Crystal	System	Theory	Remark	Result
amorphous SiO2 with 4.1 OH per nm²	reaction O-H* + (O)2Hf(C5H5)(NMe2)* → (O)3Hf(C5H5)* + HNMe2 (later ligand exchange; following O-H* + HfCp(NMe2)3 → O-Hf(C5H5)(NMe2)2* + HNMe2 and then O-H* + O-Hf(C5H5)(NMe2)2* → (O)2Hf(C5H5)(NMe2)* + HNMe2; the grafted Hf is bonded to two O of the surface), 1.45 nm² cell	transition-state theory on rev-vdW-DF2//r²SCAN+rVV10	r2SCAN+rVV10 missed its lab check on barriers; a lower path may exist; may be largely strain; one patch of a glass that a learned potential made	log10[k(100 °C)/s⁻¹] -20.7; log10[k(200 °C)/s⁻¹] -13.9; log10[k(300 °C)/s⁻¹] -9.5; log10[k(400 °C)/s⁻¹] -6.4
amorphous indium-zinc oxide (1:3 In:Zn)	O atom (neighbours Zn at 1.89 Å (which has 4 O), Zn at 1.93 Å (4 O), Zn at 1.95 Å (4 O), Zn at 1.96 Å (4 O)), non-defective cell, melt-quench realization 4, spectrum broadened by 1 eV, photon energies calibrated using the experimental ZnO peak	LAK with a full core hole on r²SCAN geometries	such values missed their lab check; a learned potential made the glass	photon energy at which the O K-edge absorption cross section first reaches 0.25 Mb 532.16 eV; E_centroid (O K-edge XAS, 528–548 eV) 539.04 eV; O K-edge XAS peak position (1st of 3 peaks) 534.9 eV; position of the 2nd of 3 oxygen K-edge absorption peaks 537.8 eV; energy of the 3rd of 3 absorption maxima at the oxygen K edge 543.7 eV